Task: estimate the PBEsol+DMFT result for HfZrTi2N4 (space group R-3m).
Answer: largest lasting moment of a d shell in the paramagnet 0.114 μB, largest instantaneous moment of a d shell 1.431 μB and mass enhancement of the quasiparticles 1.144

Task: estimate the PBEsol+DMFT result for a (11-20) film of PtNiO2 (about 7 Å thick (on the ordered crystal's own axes), with Cr for the outermost Ni).
Answer: largest lasting moment of a d shell in the paramagnet 2.852 μB and largest instantaneous moment of a d shell 3.029 μB

Task: estimate the PBEsol+DMFT result for the (1 1 0) surface of Zr-Nb-Au compound Zr2NbAu (space group #123) (slab thickness = 4.8 Å).
Answer: largest lasting moment of a d shell in the paramagnet 0.236 μB, largest instantaneous moment of a d shell 1.791 μB and mass enhancement of the quasiparticles 1.071

Task: estimate the PBEsol+DMFT result for the Ta-V-Ga compound TaV2Ga (space group #123).
Answer: largest lasting moment of a d shell in the paramagnet 0.267 μB and largest instantaneous moment of a d shell 1.919 μB